First-principles data

When the Os vacancy on the Al-terminated (100) surface of CsCl-type OsAl (unreconstructed surface, lowest-energy termination) is calculated with RPBE (remark: the same calculation in r2SCAN missed its lab check on pure metals' adatoms; uses lower magnetic states in which it wasn't relaxed), the migration energy E<sub>m</sub> is 2.36 eV and the activation energy Q for diffusion, formation plus migration, at exact stoichiometry and 300 °C is 3.22 eV. When an Al vacancy in the (110) surface of fcc Al (ideal unreconstructed surface, larger cell, N<sub>sites</sub> = 160) is calculated with DFT (r2SCAN) (remark: this method missed its lab check on pure metals' adatoms; this ideal face wouldn't be stable in equilibrium), the E<sub>m</sub> (∥ [-110]) is 0.58 eV and the migration energy barrier transverse to [-110] is 0.58 eV. When vacancy-assisted Ni migration in cubic wolfram (W) in Im-3m (substitutional on the W site, paired with V_W) is calculated with PBEsol on r2SCAN geometries (remark: not checked against measurements), the migration barrier in all three dimensions is 1.61 eV, the energy of the highest solute–vacancy exchange transition state above the lowest-energy solute–vacancy pair is 0.67 eV and the solute–vacancy binding energy (positive = attractive) is 0.24 eV. When diffusion of the O self-interstitial along the (10-14) twin boundary in corundum Al2O3 (charge state -2) is calculated with hybrid DFT (HSE06) (remark: not checked against measurements; no finite-size charge correction; the two grains differ in potential), the activation energy for migration along [-12-10] is 1.59 eV, the activation energy for migration along [-2021] is 1.26 eV and the excess migration barrier over bulk for the easiest direction is 0.75 eV. When diffusion of the Ti self-interstitial in bulk C54 TiSi2 is calculated with rev-vdW-DF2 (remark: the same calculation in r2SCAN missed its lab check; a path might leave an antisite behind), the energy barrier for migration is 1.02 eV. When V<sub>Ir</sub>-mediated Re<sub>Ir</sub> diffusion in fcc iridium (path: the lowest for long-range travel) is calculated with DFT-PBEsol, the diffusion energy barrier is 3.52 eV. We ran DFT (r2SCAN) on diffusion of the interstitial H in bulk θ-CuAl2 (remark: not checked against measurements) and found that its energy barrier for migration is 0.09 eV. When Sc migration by the vacancy mechanism in beta-Ga2O3 in C2/m (path: the lowest for long-range travel along one line, on Ga's site, paired with a vacancy of Ga, charge -3) is calculated with DFT (r2SCAN) (remark: depends on the cell's size; not checked against measurements), the diffusion energy barrier is 1.92 eV.